crystal & space group & method & calculated minimum direct energy gap [eV] & measured \\
\hline
Ru$_{2}$Ge$_{3}$ & P$\bar{4}$c2, no. 116 & r2SCAN0 & 1.49 & band gap = 0.34 eV (tetragonal high-temperature phase, high-temperature phase, gap derived from resistivity, resistivity vs temperature) \\